- second intermediate in the aqueous cleavage of the Si-Si bond of Si(OH)3-SiH3 (a cluster model of silicon) by F⁻, 2 further explicit waters, etchant at 1 mol/L, associative path; at this point: with the bond broken and a new group on the center: ωB97M-V/SMD//B3LYP-D4 partial charge on the central Si from IAO population analysis 1.99 e, charge of the departing Si atom in the intrinsic atomic orbital basis -0.26 e, Wiberg bond order of the new Si–F bond 0.61
- third transition state in the aqueous cleavage of the Si-C bond of Si(OH)3-C≡CH (a cluster model of a low-k film, as made or after a plasma) by F⁻, 3 further explicit waters, etchant at 1 mol/L, associative path; at this point: 2 H transfers: ωB97M-V/SMD//B3LYP-D4 partial charge on the central Si from IAO population analysis 1.99 e, charge of the departing C atom in the intrinsic atomic orbital basis -0.45 e
- second transition state in the aqueous cleavage of the Si-Si bond of SiH2(SiH3)-SiH3 (a cluster model of silicon) by water (helped by F⁻), 3 further explicit waters, etchant at 1 mol/L, direct path with no adduct; at this point: H transfer: ωB97M-V/SMD//B3LYP-D4 partial charge on the central Si from IAO population analysis 0.83 e, charge of the departing Si atom in the intrinsic atomic orbital basis -0.05 e
- fourth transition state in the aqueous cleavage of the Si-O bond of SiF3-OSiH3 (a cluster model of SiO2) by HF with HCl, 3 further explicit waters, etchant at 1 mol/L, its parts already together, associative path; at this point: Si-O breaks and H transfer: ωB97M-V/SMD//B3LYP-D4 partial charge on the central Si from IAO population analysis 2.08 e, charge of the departing O atom in the intrinsic atomic orbital basis -0.85 e
- the fourth intermediate in the aqueous cleavage of the Si-Sn bond of Si(OH)3-SnH3 (a cluster model of SiGeSn) by water, 3 further explicit waters, in pure water, associative path; at this point: with the bond broken and a new group on the center: ωB97M-V/SMD//B3LYP-D4 partial charge on the central Si from IAO population analysis 1.95 e, charge of the departing Sn atom in the intrinsic atomic orbital basis -0.03 e
- third transition state in the aqueous cleavage of the Si-Si bond of Si(OH)3-SiH3 (a cluster model of silicon) by OH⁻, no further explicit waters, etchant at 1 mol/L, associative path; at this point: H transfer: ωB97M-V/SMD//B3LYP-D4 partial charge on the central Si from IAO population analysis 1.91 e, charge of the departing Si atom in the intrinsic atomic orbital basis -0.03 e
- intermediate in the aqueous cleavage of the Si-Si bond of Si(OH)-Si at a corner of a ten-atom cage cut from silicon and capped with H, as on a (111) face (a cluster model of silicon) by OH⁻, 3 further explicit waters, etchant at 1 mol/L, direct path with no adduct; at this point: with the bond broken and a new group on the center: ωB97M-V/SMD//B3LYP-D4 partial charge on the central Si from IAO population analysis 1.11 e, charge of the departing Si atom in the intrinsic atomic orbital basis -0.31 e
- the third transition state in the aqueous cleavage of the Si-Si bond of Si(SiH3)2(OH)-SiH3 (a cluster model of silicon) by HF2⁻, 3 further explicit waters, etchant at 1 mol/L, associative path; at this point: 2 H transfers: ωB97M-V/SMD//B3LYP-D4 partial charge on the central Si from IAO population analysis 1.10 e, charge of the departing Si atom in the intrinsic atomic orbital basis -0.16 e
- the third transition state in the aqueous cleavage of the Si-Si bond of SiH2(OH)-SiH(SiH3)2 (a cluster model of silicon) by F⁻, 3 further explicit waters, etchant at 1 mol/L, associative path; at this point: H transfer: ωB97M-V/SMD//B3LYP-D4 partial charge on the central Si from IAO population analysis 1.43 e, charge of the departing Si atom in the intrinsic atomic orbital basis -0.24 e
- intermediate in the aqueous cleavage of the Si-C bond of Si(CH3)2(OH)-CH3 (a cluster model of a low-k organosilicate) by water, 3 further explicit waters, in pure water, dissociative path; at this point: with the bond broken and nothing in its place: ωB97M-V/SMD//B3LYP-D4 partial charge on the central Si from IAO population analysis 1.68 e, charge of the departing C atom in the intrinsic atomic orbital basis -0.69 e
- third saddle point along the reaction coordinate for Si–Ge cleavage by OH⁻ in water (SiGe modeled as a SiH₂(GeH₃)-GeH₃ cluster), 3 further explicit waters, etchant at 1 mol/L, associative path; at this point: H transfer: ωB97M-V/SMD//B3LYP-D4 partial charge on the central Si from IAO population analysis 0.88 e, charge of the departing Ge atom in the intrinsic atomic orbital basis -0.10 e
- third intermediate in the aqueous cleavage of the Si-Si bond of Si(OSiH3)3-SiH3 (a cluster model of silicon under its native oxide) by water, 3 further explicit waters, in pure water, associative path; at this point: with the bond broken and a new group on the center: ωB97M-V/SMD//B3LYP-D4 partial charge on the central Si from IAO population analysis 1.93 e, charge of the departing Si atom in the intrinsic atomic orbital basis -0.21 e
- first transition state in the aqueous cleavage of the Si-Si bond of SiH(SiH3)2-SiH3 (a cluster model of silicon) by F⁻, 3 further explicit waters, etchant at 1 mol/L, direct path with no adduct; at this point: Si-F forms, Si-O forms and Si-Si breaks: ωB97M-V/SMD//B3LYP-D4 partial charge on the central Si from IAO population analysis 0.70 e, charge of the departing Si atom in the intrinsic atomic orbital basis -0.27 e
- second intermediate in the aqueous cleavage of the Si-Ge bond of SiH2(OH)-Ge(SiH3)3 (a cluster model of SiGe) by water, 3 further explicit waters, in pure water, associative path; at this point: with the bond broken and a new group on the center: ωB97M-V/SMD//B3LYP-D4 partial charge on the central Si from IAO population analysis 1.38 e, charge of the departing Ge atom in the intrinsic atomic orbital basis -0.63 e
- the second intermediate in the aqueous cleavage of the Si-Ge bond of SiH2(OH)-GeH3 (a cluster model of SiGe) by F⁻, 3 further explicit waters, etchant at 1 mol/L, associative path; at this point: with the bond broken and a new group on the center: ωB97M-V/SMD//B3LYP-D4 partial charge on the central Si from IAO population analysis 1.44 e, charge of the departing Ge atom in the intrinsic atomic orbital basis -0.40 e, Wiberg bond order of the new Si–F bond 0.58
- third intermediate in the aqueous cleavage of the Si-Si bond of SiH2(OH)-SiF3 (a cluster model of silicon) by F⁻, 3 further explicit waters, etchant at 1 mol/L, associative path; at this point: with the bond broken and a new group on the center: ωB97M-V/SMD//B3LYP-D4 partial charge on the central Si from IAO population analysis 1.41 e, charge of the departing Si atom in the intrinsic atomic orbital basis 0.96 e, Wiberg bond order of the new Si–F bond 0.52